Computed values

With DFT-r2SCAN, we obtain for C substituting for N (next to 2 Ge and 2 Hf) in Hf3Ge3N8 (space group Imm2) (3.12% C) a net spin magnetic moment per cell of 1 μ_B and a largest single-site spin moment (m_max) of 0.397 μ_B.